Calculated properties

r2SCAN with half a core hole predicts that an O atom (neighbours Ga at 1.83 Å (which has 4 O), Ga at 1.86 Å (4 O), In at 2.25 Å (6 O)) in low-density non-crystalline InGaZnO4 (mass density 5.53 g/cm³) (quenched structure 5, no defects, broadening of 1 eV, energy axis shifted so the ZnO peak matches experiment) (remark: such values missed their lab check; a learned potential made the glass) has an oxygen K-edge XAS onset (0.25 Mb cross-section threshold) of 532.54 eV, an intensity-weighted mean energy of the O K-edge absorption (528–548 eV) of 539.11 eV, an energy of the 1st of 4 peaks in the oxygen K-edge X-ray absorption spectrum of 535.6 eV, a photon energy of O K-edge absorption peak 2 of 4 of 539.0 eV, an energy position of peak 3 of 4 in the O K-edge absorption spectrum of 541.6 eV and a position of the 4th of 4 absorption peaks at the O K edge of 544.2 eV.
r2SCAN+rVV10 gives a parallel bilayer of CaI2 midway between AbC AbC and AbC BcA stacking (stacking written from the bottom layer up, anion sites capitalized) (remark: not checked against measurements) an E − E(AbC AbC) of 17.39 meV per unit cell and an interlayer distance between facing atomic planes of 3.625 Å.
DD-r2SCAN predicts that a P_i center in GaP (overall spin moment 1 μB when the defect charge is 0, 0 μB when it is -1) (remark: such values missed their lab check) has an E(q = 0, Req of q = -1) − E(q = 0, Req of q = 0) of 0.30 eV, a SHR in charge state 0, from the geometry of charge state -1 of 23, an effective phonon energy ħΩ in charge state 0, along the 0/-1 configuration coordinate of 12 meV, an E(q = -1, Req of q = 0) − E(q = -1, Req of q = -1) of 0.30 eV, a SHR in charge state -1, from the geometry of charge state 0 of 17 and an effective phonon energy ħΩ in charge state -1, along the 0/-1 configuration coordinate of 17 meV.
PW6B95-D3(BJ)//ωB97X-D3(BJ) predicts that the reactant complex of the gas-phase protolysis NbH3Cp2 + HI → NbH3CpI + CpH (2S+1 = 1) (remark: not checked against measurements) has an enthalpy at 298 K with respect to the infinitely separated reactants of -27.7 kJ mol⁻¹.
rev-vdW-DF2 predicts that a single Mn adatom on β-Si3N4(10-10) with 4.5 NH2 and 4.5 NH per nm² (unreacted with the surface) (remark: the same calculation in r2SCAN+rVV10 missed its lab check) has an energy released on adsorbing a free atom from vacuum (positive if exothermic) of 0.61 eV.
r2SCAN molecular dynamics predicts that the recoil ejection of Al from the surface of AlN(0001) with 75% of a monolayer of F, counted per top Al atom (out-of-plane outward kick to Al, surface bonds 3 Al-N and 2 Al-F, 1.69 Å below the highest atom, 1.00 nm² cell, T 0 K) (remark: not checked against measurements; it passes close to another atom; from the kinematics of one elastic head-on hit from behind, so not a sputtering threshold) has a He ion energy at which the maximum energy transfer equals the threshold recoil energy of 38.9 eV, a Ne ion energy at which the maximum energy transfer equals the threshold recoil energy of 17.9 eV, an Ar ion energy at which the maximum energy transfer equals the threshold recoil energy of 18.2 eV, a Kr ion energy at which the maximum energy transfer equals the threshold recoil energy of 23.8 eV, a Xe ion energy at which the maximum energy transfer equals the threshold recoil energy of 31.0 eV and a threshold electron energy for knock-on ejection of 183 keV.
a mean-field microkinetic model on r2SCAN+rVV10//rev-vdW-DF2 (worse than guessing on published processes) gives thermal ALD of Ru on Ru(0001) from Ru(hfac)2(CO)2, then chd (doses: 10 Pa for 2 s then 100 Pa for 10 s, with 5 s purges, chd: 1,3-cyclohexadiene, hfac: hexafluoroacetylacetonate) (remark: this model missed its lab check; the model has no sink for the precursor's carbon, so any that stays limits growth; no growth of Ru, with solid C favoured; that may be false, as this functional puts deposition too far uphill) a net growth per cycle (GPC) of Ru at 100 °C of 0.015 atoms/nm², a net growth per cycle (GPC) of Ru at 200 °C of 0.0067 atoms/nm², a net growth per cycle (GPC) of Ru at 300 °C of 0.00 atoms/nm² and a net growth per cycle (GPC) of Ru at 400 °C of 0.00 atoms/nm².
DD-PBE0 on HSE06 geometries predicts that the Al_Y–N_O complex in cubic Y2O3 (#206) (charge 0, spin 1/2, on the Y site with 6 O at a mean 2.28 Å, about C1 symmetry, nucleus: Y with 5 O at 2.23 to 2.34 Å and 1 N at 2.46 Å, 2.46 Å from the atom with the most spin) has a spin-up minus spin-down electron count in the atom's Voronoi cell of -0.004 electrons.
PBE0-D3(BJ) on r2SCAN+rVV10 geometries gives the reaction Ge-Ge + CH3OH → Ge-OCH3 + H-Ge of one molecule with one Ge-Ge bond in amorphous-phase GeSe (reacting bond 2.52 Å, picked for a low TS and a low product, attacked Ge CN = 3 Se + 1 Ge, leaving Ge CN = 2 Se + 2 Ge, angles to the bond 96°/102°/140°) (remark: barely checked against measurements; a learned potential made the glass; other bonds change too; probably about 0.2 eV too low, to judge by coupled cluster on molecules; a higher saddle may lie on the way) an ETS (vs. free gas + empty glass) of 1.30 eV and an activation energy relative to the molecule's lowest-energy state next to the bond of 1.36 eV.
r2SCAN+rVV10 gives a surface Hf atom (bonded to 6 O, and to O of the adsorbate; 1.2 Å below the adsorbate-free surface's top heavy atom) beside reacted tBuOH (split into C4H9O (on Hf) and H (on O)) on bare monoclinic HfO2(-111) (coverage 0.76 per nm²) (remark: other products may be lower) a minimum Hf–O bond length of 2.10 Å, a longest Hf–O bond length of 2.33 Å and a Hf–O bond length to the adsorbate of 1.95 Å.
r2SCAN+rVV10//rev-vdW-DF2 gives SiH3Cl adsorbed on Br-precovered (6.5 nm⁻²) Si-terminated NbSi2(10-12) (slab area 1.53 × 10⁻¹⁴ cm² per cell) (remark: a rough estimate, and no saddle; the path's top lies elsewhere) a molecular penetration barrier of the covering layer, gas-phase reference of 0.52 eV.
DD-RSH-CAM predicts that Au on Zn's site in Zn4SeS3 (P-43m) (an ordered alloy) (remark: this method missed its lab check on levels) has a ZPL (e⁻ capture at q = 0) of 2.38 eV, a Franck-Condon shift dFC for capture of an electron by a center of charge 0 of 0.34 eV, a ⟨ħω⟩ (e⁻ capture, initial q = 0) of 28 meV, a classical ΔEb for nonradiative electron capture at charge 0 of 3.09 eV, a luminescence peak if a centre of charge 0 captures an electron radiatively of 2.05 eV and a spectral width of the emission at T = 300 K (e⁻ capture, initial q = 0) of 0.33 eV.
r2SCAN+rVV10 predicts that the reaction Si-O + H2 → Si-H + H-O of one molecule with one Si-O bond in amorphous-phase La2Si2O7 (no molecule present, typical Si–O site, d = 1.61 Å, attacked Si coordinated by 4 O, leaving O by 1 Si and 2 La making 95° and 139° with the bond) (remark: a learned potential made the glass) has a net Bader charge of the silicon atom under attack of 3.21 e and a net Bader charge on the departing O of -1.54 e.
r2SCAN gives an added In atom in TiSi2 (#63) (in a Si site, the original Si pushed off it) an In magnetic moment of 0 μ_B, a relaxation volume ΔV_rel of 30.3 Å³, a shortest indium-silicon distance of 2.55 Å and a shortest indium-titanium distance of 2.75 Å.
optB88-vdW//rev-vdW-DF2 predicts that Si2H6/RhSi(011) (MnP-type, b < a < c setting, Si-terminated) with 12.6 Si/nm² preadsorbed (slab area 1.58 × 10⁻¹⁴ cm² per cell) (remark: the same calculation in rev-vdW-DF2 missed its lab check on clean surfaces; the search may have missed a lower arrangement of the layer) has an E_ads (negative if bound) of -0.53 eV.
r2SCAN predicts that a Zn atom (bonded to 4 O; 3.60 Å from the defect) at an O vacancy holding two H (charge 0; as two H on metals; the missing O was bonded to 2 In and 2 Zn; nearest metals Zn at 1.9 Å, In at 2.2 Å, In at 2.5 Å, Zn at 2.7 Å and Zn at 3.6 Å) in amorphous indium-zinc oxide (1:5 In:Zn) (remark: not checked against measurements; a learned potential made the glass; with the core hole its sign may differ) has a Zn 1s BE shift (initial state only) vs. mean Zn BE of the defect-free film of -0.16 eV and a change in the atom's initial-state Zn 1s binding energy on introducing the defect of 0.02 eV.
rev-vdW-DF2 predicts that CH3CH(CH3)OH adsorbed on Ir(111) precovered with 1.9 (MeCp) per nm² (1.61 nm² cell) (remark: this method missed its lab check on clean surfaces; the clean surface's cell may differ in width; it binds differently on the clean surface) has an adsorption energy relative to that on the clean surface (positive = destabilized) of 0.23 eV.
DLPNO-CCSD(T)/CBS//B3LYP-D4 plus ωB97M-V/SMD solvation predicts that Si-C bond breaking by OH⁻ in the water-solvated Si(OH)3-CH3 cluster model of a low-permittivity organosilicate (no further explicit waters, etchant at 1 mol/L, associative path) (remark: this method missed its lab check; the change with temperature is unreliable; B3LYP-D4 and ωB97M-V disagree, so the saddle may be misplaced; with so few waters the barrier may be far off) has a log10(k_Eyring/s⁻¹) per bond at 80 °C with 1 mol/L etchant of -4.2.
r2SCAN+rVV10//rev-vdW-DF2 predicts that TiCl4* → TiCl3* + Cl* on H-precovered, Al-terminated Al3Ti(110) (17.1 H/nm²) (slab area 1.4 × 10⁻¹⁴ cm² per cell) (remark: the same calculation in rev-vdW-DF2 missed its lab check on clean surfaces' barriers; an adsorbed state may be short-lived; the search may have missed a lower arrangement of the layer) has a reaction barrier measured from the adsorbed reactant of 0.20 eV.
r2SCAN predicts that Bi diffusion via vacancies in RhAl (#221) (substituting for Al, as a complex with a vacant Al site) has a Bader charge of Bi in the lowest-energy configuration of 0.49 e, a magnetic moment of Bi in the lowest-energy state of 0 μ_B, a relaxation volume in the lowest-energy state of 6.7 Å³, a nearest bismuth-rhodium separation in the lowest-energy state of 2.62 Å and a nearest bismuth-aluminum separation in the lowest-energy state of 3.06 Å.
r2SCAN+rVV10 gives a short-circuited CoAl(110)/wurtzite Ga0.67Sc0.33N(0001)/CoAl(110) capacitor (CoAl of CsCl structure type constrained to the film's in-plane cell, ordered alloy 8 cationic layers thick with minority cations along zigzag chains, one domain, sharp interfaces) (remark: not checked against measurements) a minimum in-plane principal strain applied to the electrode to match the film (positive for tension) of -6.6 % and an upper principal value of the electrode's lattice-mismatch strain when fitted to the film (positive if stretched) of 1.6 %.
transition-state theory with Eckart tunneling on CCSD(T)//ωB97X-D3(BJ) predicts that the ligand-exchange pathway from Ta(CH3)3Cl2 + GeH4 to TaH(CH3)3Cl + GeH3Cl in the gas phase (remark: not checked against measurements; its basis overbinds saddles with such heavy atoms, so the barrier is probably too low) has a log10 of the high-pressure-limit rate constant (cm³ molecule⁻¹ s⁻¹) at 100 °C of -32.4, a log10 of the high-pressure-limit rate constant (cm³ molecule⁻¹ s⁻¹) at 200 °C of -28.3, a log10 of the high-pressure-limit rate constant (cm³ molecule⁻¹ s⁻¹) at 300 °C of -25.7 and a log10 of the high-pressure-limit rate constant (cm³ molecule⁻¹ s⁻¹) at 400 °C of -23.8.
PBEsol on HSE06 geometries gives the In_Ga–Mg_Ga complex in monoclinic Ga2O3 (charge 0, spin 1/2, on the Ga site with 6 O at a mean 2.00 Å and the Ga site with 6 O at a mean 2.00 Å, about C1 symmetry, nucleus: O with 3 Ga at 1.85 to 1.93 Å, 2.75 Å from the atom with the most spin) an isotropic ¹⁷O hyperfine constant A_iso of -3.72 MHz, an electron–nuclear dipolar coupling constant T for ¹⁷O (A∥ = A_iso + 2T) of -9.07 MHz, a ¹⁷O quadrupolar coupling constant CQ of 5.91 MHz and a spin-up minus spin-down electron count in the atom's Voronoi cell of 0.056 electrons.
transition-state theory with Eckart tunneling on PW6B95-D3(BJ)//ωB97X-D3(BJ) predicts that the gas-phase ligand exchange Ta(N(CH3)2)5 + AlH(CH3)2 → TaH(N(CH3)2)4 + Al(N(CH3)2)(CH3)2 (remark: not checked against measurements; in ωB97M-V at 300 °C it's limited by collisions, so only an upper bound; overstated, as the saddle lies below the reactants) has a log10 of the high-pressure-limit rate constant (cm³ molecule⁻¹ s⁻¹) at 100 °C of -9.5, a log10 of the high-pressure-limit rate constant (cm³ molecule⁻¹ s⁻¹) at 200 °C of -9.5, a log10 of the high-pressure-limit rate constant (cm³ molecule⁻¹ s⁻¹) at 300 °C of -9.4 and a log10 of the high-pressure-limit rate constant (cm³ molecule⁻¹ s⁻¹) at 400 °C of -9.4.